DFT results

Task: estimate the scalar-relativistic LDA result for the isolated neutral Ti–Ti diatomic system (ΔE = E_pair − ΣE_atom, lowest electronic state identified) (remark: not checked against measurements).
Answer: interaction energy ΔE_int at 0.2 Å 9201.9 eV, interaction energy ΔE_int at 0.25 Å 5753.8 eV, interaction energy ΔE_int at 0.3 Å 3749.5 eV, interaction energy ΔE_int at 0.35 Å 2517.3 eV, interaction energy ΔE_int at 0.4 Å 1746.6 eV and interaction energy ΔE_int at 0.45 Å 1255.9 eV

Q: What does DFT-r2SCAN give for an isolated [111] wire in vacuum, 1.33 nm in diameter, of RhAl in Pm-3m, no. 221 (54 atoms/cell, cell formula Al27Rh27)?
A: The average relaxation-induced bond strain with respect to the ideal as-cut geometry is -0.9 % and the largest center-to-center distance between atoms across the nanowire is 11.9 Å.

Task: estimate the DFT-r2SCAN result for the (41-51) twin boundary of hexagonal close-packed Ru (remark: not checked against measurements).
Answer: separation work 4.65 J/m²

Task: estimate the HSE06 ΔSCF on r2SCAN geometries result for Ge on Si's site next to interstitial N in diamond cubic Si in Fd-3m (charge +1, atom: Ge with 4 Si at 2.41 to 2.53 Å, part of the defect) (remark: such values missed their lab check; one k-point can split like atoms by about 0.3 eV).
Answer: Ge 2p core-level binding energy shift relative to substitutional Ge on the Si site in charge state 0 0.47 eV

Q: What does DFT-PBEsol give for tetragonal (P42/nmc) ZrO2 with La on 6.25% of the cation sites and compensating vacancies on 1.56% of the O sites (clamped to the polar phase's (001) plane at -3% biaxial strain, in its own lowest orientation, one quasi-random Zr30La2O63 cell) (remark: not checked against measurements)?
A: The shortest edge length of the pseudo-cubic unit cell is 4.924 Å, the pseudocubic lattice parameter bpc, with apc ≤ bpc ≤ cpc is 5.126 Å and the largest pseudocubic lattice parameter is 5.259 Å.

Task: estimate the DFT-PBEsol result for Li in an interstitial position (Li_i) in wurtzite BeO (in the q = +1 charge state).
Answer: on-site force constant of Li along the softest direction 9.6 eV/Å², Li self-force constant in the principal direction of intermediate stiffness 14.2 eV/Å² and Li self-force constant along the stiffest principal axis 14.2 eV/Å²

Task: estimate the HSE06-D3(BJ)//r2SCAN+rVV10 result for Mo(CO)6 adsorbed on a full inhibitor layer of iodoethane (bound by EtI + H* → C2H5* + HI; 4.5 per nm²) on amorphous Al2O3 with 7.2 OH per nm² (1.11 nm² cell) (remark: not checked against measurements; one patch of a glass that a learned potential made; the slab has a lower form).
Answer: adsorption energy for molecular (undissociated) adsorption, negative if favourable -0.66 eV

Q: What does ωB97M-V/C-PCM//B3LYP-D4 give for Si-O bond breaking by aqueous HF/HCl etchant in the Si(CH3)3-OSiH3 cluster model of low-k carbon-doped oxide (direct mechanism with no adduct intermediate, 3 additional explicit waters, preformed etchant complex at 1 mol/L) (remark: this method missed its lab check; the change with temperature is unreliable)?
A: The log10 of the Eyring rate constant per bond (s⁻¹) at 80 °C and 1 M preassociated etchant is -0.5.

Task: estimate the PBEsol ΔSCF on r2SCAN+rVV10 geometries result for a Cl atom (in Cl5W; bonded to W; Cl-W 2.32 Å) of reacted WCl6 (split into Cl5W (on Ir and O) and Cl (on Ir)) on Ir(111)-(2×2) with 0.25 ML of O in fcc sites (0.98 nm⁻² coverage) (remark: its lab check passed, but had no case like this; other products may be lower).
Answer: Cl 2p3/2 core-level binding energy (CLBE, Fermi-level reference, aligned to one measured peak) 197.82 eV

Task: estimate the r2SCAN on PBEsol geometries result for amorphous Rh20Al80 (melt-quenched) (remark: a learned potential made the glass).
Answer: Fermi-level density of states 0.28 states/(eV atom)

Q: What does r2SCAN+rVV10 with PBEsol's Born charges and ε∞ give for the anatase phase of TiO2 (single-domain C2/c film, (112) orientation, biaxial strain of -3%, a ≤ b along the ideal anatase axes, fixed cell at 0 K) (remark: this method missed its lab check)?
A: The min. principal dielectric constant (static) is 24.5, the middle eigenvalue of ε_static is 45.4 and the maximum static dielectric eigenvalue ε_max is 59.1.

Q: What does DD-r2SCAN give for a Sn-for-Si substitution (Sn_Si) in beta-Si3N4 (minimum-energy configuration at every charge state) (remark: not checked against measurements)?
A: The (2−/0) defect level above the top of the valence band is 4.88 eV, the pressure derivative of the (0/-2) level position above the valence-band maximum is -4 meV/GPa and the pressure coefficient of EC − ε(0/-2) is 18 meV/GPa.

Task: estimate the transition-state theory on ωB97M-V//r2SCAN+rVV10 result for the reaction N-H* + MoO2Cl2 → N-MoO2Cl* + HCl on AlN(0001) with 3/4 ML NH2 and 1/4 ML NH3 on the top-layer Al atoms (supercell area 1.00 nm², p_gas = 10 Pa) (remark: r2SCAN+rVV10 missed its lab check on sticking probabilities; a higher saddle may lie on the way; a lower path may exist; includes a surface proton's move; other bonds change too; the adsorbed by-product has given its proton to another atom; the polar slab has an unscreened field; the saddle may be that of another motion).
Answer: log10 of the net rate per site in s⁻¹ at 150 °C, ignoring competing reactions -2.4, log10 of the net rate per site in s⁻¹ at 250 °C, ignoring competing reactions -2.3, log10 of the net rate per site in s⁻¹ at 350 °C, ignoring competing reactions -2.3 and log10 of the net rate per site in s⁻¹ at 450 °C, ignoring competing reactions -2.2

Task: estimate the r2SCAN ΔSCF on r2SCAN+rVV10 geometries result for a C atom (bonded to 2 H, C and Zn) of intact adsorbed ZnEt2 on bare monoclinic HfO2(-111) (coverage 0.76 per nm²) (remark: its lab check passed, but had no case like this).
Answer: EB(C 1s) (adsorbate-free surface E_vac = 0, calibrated to one experimental line) 288.85 eV

Task: estimate the DFT-r2SCAN result for an O atom (bonded to 3 In; 3.59 Å from the defect) at an O vacancy (charge 0; the missing O was bonded to 3 In and 1 Zn; nearest metals Zn at 1.8 Å, In at 1.9 Å, In at 2.1 Å, In at 2.2 Å and In at 3.6 Å) in non-crystalline In–Ga–Zn oxide with [In]:[Ga]:[Zn] = 2:1:1 (remark: not checked against measurements; a learned potential made the glass; includes a lasting rearrangement of the glass; with the core hole its sign may differ).
Answer: initial-state contribution to the O 1s binding energy shift from the average over O atoms in the defect-free film -0.48 eV and ΔEB(O 1s, initial state) with respect to the same site in the defect-free cell -0.15 eV

Q: What does PBEsol on r2SCAN+rVV10 geometries give for a freestanding GaN thin film with (110) surfaces and 7 cation layers derived from the Fm-3m rocksalt structure (adsorbate-free) (remark: not checked against measurements; unsure, as the film's gap is nearly or fully closed in r2SCAN+rVV10; it may have no barrier to the lower form; only metastable)?
A: The specific surface energy (mean of both faces) is 2.0 J/m², the E_rel (ref. bulk WZ, P63mc) is 1312.2 meV per cation and the size of the vacuum-level shift from one face to the other is 0.01 eV.

Task: estimate the PBE0-D3(BJ)//ωB97X-D3(BJ) result for the gas-phase dissociative electron attachment e⁻ + MnI(CO) → MnI⁻ + CO (remark: not checked against measurements).
Answer: thermodynamic threshold energy at 0 K -0.61 eV

Q: What does DFT-r2SCAN give for an additional indium atom in the amorphous Si2N2O matrix (q = +2, ensemble mean over amorphous models, lowest-energy site in each) (remark: a learned potential made the glass; the guest binds to a flaw of the glass in some cells)?
A: The atoms-in-molecules (AIM) charge on In is 1.32 e and the net spin magnetization is 1 μB.

Q: What does r2SCAN+rVV10 give for ZrO2 (polar orthorhombic Pca2₁) doped with Gd on 6.25% of the cation sublattice and charge-balanced by vacancies on 1.56% of O sites ((001) film with εxx = εyy = +1% in the film plane, one Zr30Gd2O63 SQS supercell, homogeneous reversal via space group Pbcm, O atoms traversing the cation planes)?
A: The mean distance moved by the anions relative to the cations is 0.744 Å and the effective charge per anion over the polarization reversal path is -2.03 e.

Task: estimate the r2SCAN+rVV10 result for perovskite BaZrO3 ((110) film at 0% biaxial strain, space group C2/c) (remark: not checked against measurements; its symmetry isn't settled).
Answer: effective number of neighbours coordinating zirconium 6, largest deviation of Zr from its ideal lattice site 0.00 Å and largest deviation of O from its ideal lattice site 0.09 Å

Q: What does PBE0-D3(BJ)/SMD//B3LYP-D4 give for Si–O bond cleavage in Si(OSiH3)2F-OSiH3 (SiO2 cluster model) by two HF molecules in aqueous solution (3 additional explicit water molecules, 1 M preassociated etchant, associative pathway) (remark: this method missed its lab check)?
A: The free energy of the product complex with respect to the isolated reactants at 25 °C is 29.6 kJ mol⁻¹.

Task: estimate the DFT-PBEsol result for Ca/Hf co-substituted wurtzite GaN with cation-site fractions of 16.7% Ca and 16.7% Hf ((0001) film, εxx = εyy = -2%, single SQS cell (Ga32Ca8Hf8N48)) (remark: not checked against measurements).
Answer: a-axis length 3.282 Å and c lattice parameter 5.395 Å

Q: What does r2SCAN+rVV10 give for di-sec-butylamine adsorbed on α-cristobalite SiO2(101) with 4.9 single silanols per nm² (adsorbed as the whole molecule, 0.61 per square nanometre) (remark: this method missed its lab check)?
A: The E_ads (negative for stable adsorption) is -1.13 eV.

Q: What does ωB97M-V//r2SCAN+rVV10 give for SiMe3Cl adsorbed on bare In0.5Ga0.5As(110) (coverage 0.69 per nm², intact) (remark: the same calculation in r2SCAN+rVV10 missed its lab check; the alloy is an ordered stand-in)?
A: The E_ads (negative for stable adsorption) is -0.77 eV.

Task: estimate the LAK on r2SCAN geometries result for an In atom (bonded to 5 O; 3.46 Å from the defect) at an O vacancy (charge +2; the missing O was bonded to 2 Ga and 1 Zn; nearest metals Ga at 2.3 Å, Zn at 2.4 Å, Ga at 2.4 Å, Ga at 3.1 Å and In at 3.5 Å) in InGaZnO4 in the amorphous phase (remark: such values missed their lab check, which had only other elements; a learned potential made the glass).
Answer: ¹¹⁵In nuclear quadrupole coupling constant (C_Q) 154 MHz

Q: What does harmonic transition-state theory on rev-vdW-DF2 give for bond scission in SiH4* yielding SiH3* + H* on TiSi2(111) (Strukturbericht C54, Si-terminated, 8.8 preadsorbed Si* per nm²) (1.36 nm² of surface per periodic cell) (remark: this method missed its lab check on clean surfaces' barriers)?
A: The log10 of the forward rate constant in s⁻¹ at 200 °C is 2.2, the log10 of the forward rate constant in s⁻¹ at 300 °C is 3.8, the log10 of the forward rate constant in s⁻¹ at 400 °C is 5.0, the base-10 logarithm of the per-site reverse rate constant in s⁻¹ at 300 °C and unit coverages is 0.1 and the log10 of the reaction probability per incident gas molecule at 300 °C is -8.1.

Task: estimate the r2SCAN+rVV10 result for m-HfO2 (space group P21/c) with substitutional La at 3.12% and Gd at 3.12% of cation sites plus charge-compensating vacancies at 1.56% of O sites (fully relaxed, single Hf30LaGdO63 SQS).
Answer: mean static relative permittivity at constant strain 17.8, smallest principal value of εr^S (static) 14.9, intermediate principal component of the static permittivity tensor (clamped) 18.7 and largest principal static dielectric constant at fixed strain 19.7

Task: estimate the a collision-limit estimate on ωB97M-V//PBE0-D3(BJ) with Lindemann falloff result for the gas-phase reaction AlHBr2 → AlBr2 + H (remark: not checked against measurements).
Answer: upper bound on the rate constant as log10(k/s⁻¹), 300 °C, 100 Pa N2 -18.8

Task: estimate the B3LYP-D4/C-PCM with 12 explicit outer waters result for [Co(C2H7O7P2)(H2O)4]⁺(aq) (octahedral, quartet, ligand bound by 2 phosphoryl O, protonated at alcohol O and phosphoryl O ×3; ligand, in any protonation state: 1-hydroxyethane-1,1-diphosphonate).
Answer: mean Co–O_phosphoryl distance 2.135 Å, average Co–Ow bond distance 2.144 Å, number of solute–outer water hydrogen bonds with the solute as donor 9 and no. of H-bonds accepted from outer H₂O 6

Q: What does DFT-r2SCAN give for an Al vacancy defect (Vac_Al) in Mo3Al in Pm-3n, no. 223?
A: The ΔV_rel, 216-site supercell is -6.0 Å³ and the distance from the vacancy to the nearest Mo atom is 2.71 Å.

Task: estimate the PBE0-D3(BJ)//ωB97X-D3(BJ) result for the gas-phase addition WOCl4 + N2H4 → W(NH2NH)(OH)Cl4 (remark: not checked against measurements).
Answer: enthalpy of the singlet transition state relative to the separated reactants at 298 K 30.4 kJ mol⁻¹

Q: What does CCSD(T)//ωB97X-D3(BJ) give for POBr⁻ formation by electron attachment to gas-phase POBr2 with loss of a neutral bromine atom (remark: not checked against measurements)?
A: The thermodynamic threshold energy at 0 K is -0.53 eV.